Simulation summary

| compound | space group | method | remark | ΔHf [eV atom⁻¹] | experiment |
|---|---|---|---|---|---|
| GeSb2Te4 | R3m | SCAN | doubtful: it includes the strain energy of another functional's geometry | -0.08 | GeSb2Te4 (layered tetradymite-like, R-3m): formation enthalpy -79.14 kJ/mol, or -0.1172 eV/atom (298 K, silver-saturated, extrapolated from 455-505 K, EMF of galvanic cells) |
| NbMoSe4 | Pmmn | PBE+D3(BJ) | - | -0.76 | - |
| Mg2CdZnS2O2 | Pm | DFT (r2SCAN) | - | -1.65 | - |
| Ta2VMoO6 | R3 | vdW-DF | doubtful: it includes the strain energy of another functional's geometry | -2.30 | - |
| CsRbCd2Br6 | Fm-3m | PET-OMat-S (machine-learned potential) | - | -1.36 | - |
| GaP3O9 | Cc | DFT (PBE) | - | -2.09 | - |
| NaBiTiSnO6 | R3 | DFT (PBE) | doubtful: it includes the strain energy of another functional's geometry | -1.89 | - |
| hexagonal MnFeP | - | MACE-MPA-0 (machine-learned potential) | doubtful: it relaxed to a cell whose proportions differ from the given one's by over 8% | -0.59 | - |
| IrO2 | P42/mnm | r2SCAN+D3(BJ) | - | -0.95 | formation enthalpy -242.7 kJ/mol (298.15 K) |
| BaSrMg2 | Cm | PET-MAD-S 1.6 (machine-learned potential) | - | -0.02 | - |
| In4GaP5 | Imm2 | rSCAN | doubtful: it includes the strain energy of another functional's geometry | -0.39 | - |
| rutile RuO2 | - | SevenNet-l3i5 (machine-learned potential) | - | -0.99 | formation enthalpy -72.8 kcal/mol (298 K) |